First-principles data

- amorphous InGaZnO4, O atom (bonded to 2 Ga and 1 Zn; 2.53 Å from the defect) at interstitial H (charge -1; as H on metal; nearest metals Ga at 1.7 Å, Zn at 1.7 Å, Zn at 2.8 Å, Ga at 3.1 Å and Zn at 3.2 Å): r²SCAN (remark: such values missed their lab check; a learned potential made the glass; usually not the lowest form at this charge) ¹⁷O quadrupole coupling constant (C_Q) 6.36 MHz, quadrupole asymmetry parameter η 0.54